Simulation summary

formula  space group  case  functional  substitution energy E_sub [eV]
tungsten ruthenium selenide (W2RuSe4)  P-1  Br_Se center (site 3 of 4), 1/16 substitution  HSE06  1.0